DFT results

- NiAl [#166]: LDA (remark: doubtful: it includes the strain energy of another functional's geometry) ΔH$_f$ -0.41 eV per atom; vs measured: NiAl (CsCl type, Pm-3m): formation enthalpy -28.3 kcal/mol (298 K)
- CaLa2TiO6 [R-3]: MACE-MPA-0 (machine-learned potential) ΔH$_f$ -3.43 eV per atom
- LaSnRuTiO6 [F-43m]: SevenNet-0 (machine-learned potential) ΔH$_f$ -2.14 eV per atom
- SnSiO$_4$ [#216]: PBE (remark: doubtful: it includes the strain energy of another functional's geometry) ΔH$_f$ -1.92 eV per atom